Computed values

crystal	space group	method	shear modulus [GPa]	Young's modulus [GPa]
Ni4Cu	R-3m, No. 166	PBEsol	96	251
Mg11V5O16	Pm	r2SCAN+U	125	301
Mn13O16(PO4)2	I-4c2, No. 120	r2SCAN+U	81	209
Ag2MgI4	I-42m, No. 121	r²SCAN	5	14
Ca6La4Fe4Nb4As3PN12S2	Amm2, No. 38	PBEsol	66	166
LaYO3	Cm	r²SCAN	55	147
La3MnFe2C6	Amm2	r²SCAN	79	196
ordered In0.5Al0.5SiS3	P1, No. 1	r²SCAN	18	45
AgGaTeI2	Cm, No. 8	r2SCAN+rVV10	10	27
Nb5Fe3	P4/mmm, No. 123	r²SCAN	52	142
WRe2OsC2	P3m1, No. 156	r²SCAN	259	642
Fe2AlMoO6	R3, No. 146	r2SCAN+U	89	236
CsCe(BO3)(CO3)	Cc, No. 9	r2SCAN+rVV10	20.9	55.1
V2Mn2C3	R-3m, No. 166	r²SCAN	104	270
ordered Hg0.25Cd0.25Zn0.5Te	I-42m, No. 121	r2SCAN+rVV10	18	48
Mg4CoFe10O20	I41/a, No. 88	r2SCAN+U	74	195
CoRu2	P-3m1, No. 164	r²SCAN	128	334
FeWCl6	Pmma, No. 51	r2SCAN+U+rVV10	7	18
Mn4Pt2Cu2N	P4/mmm, No. 123	r²SCAN	76	195
LiCr3N4	P63/mmc, No. 194	r²SCAN	173	417
SrAg2Se2	I41/amd, No. 141	r²SCAN	14	38
Sr3YCu8O16	P-4	r²SCAN	51	136
LuTaRu4Sn2	R-3m, No. 166	r²SCAN	115	291
La2CuFeO6	P21/c	r2SCAN+U	79	203